{"compound": "thermal ALD of Ir on Ir(111) from Ir(acetylacetonate)(CO)2, followed by O2", "system": "doses: 10 Pa for 2 s then 100 Pa for 10 s, with 5 s purges, acac: acetylacetonate", "method": "a mean-field microkinetic model on r2SCAN+rVV10//rev-vdW-DF2 (worse than guessing on published processes)", "remark": "this model missed its lab check; the model has no sink for the precursor's carbon, so any that stays limits growth; unlimited, CVD-like growth from an endless supply of gas, with solid C favoured", "net growth per cycle (GPC) of Ir at 400 °C [atoms/nm²]": 11}
{"compound": "thermal ALD of IrSi on Si-terminated IrSi(011) (axes b < a < c) from IrH(PF3)4, then Si2H6", "system": "doses: 10 Pa for 2 s then 100 Pa for 10 s, with 5 s purges", "method": "a mean-field microkinetic model on rev-vdW-DF2 (worse than guessing on published processes)", "remark": "this model missed its lab check; growth from the precursor alone may be false; saturation is unsure, as dense layers rebuild the surface; no growth of IrSi; that may be false, as this functional puts deposition too far uphill; not yet steady", "net growth per cycle (GPC) of Ir at 300 °C [atoms/nm²]": 0.013, "net growth per cycle (GPC) of Si at 300 °C [atoms/nm²]": 0.021}